compound & symmetry & case & functional & calculated band gap [eV] \\
\hline
Mg4NiRh & Cmmm & -1% biaxial strain in the (010) plane & HISS & 0.0 \\
V$_2$WRh & P4/mmm & - & HSE06 hybrid DFT & 0.0 \\